Simulation summary

Crystal, Symmetry, Method, Calculated band gap [eV], measured
ordered LaGa0.5Al0.5O3, P4/mmm, GW (G0W0@PBE), 4.72, -
rock-salt sodium fluoride, Fm-3m, HSEsol, 8.39, "band gap = 12.0 eV (rock-salt, approximate)"
Hf1 Mo1 Se4, P-4m2, DFT-PBE, 0.00, -
silica, Ima2, DFT (LDA), 6.45, "SiO2 (amorphous, fused silica): band gap = 9.0 eV (298 K)"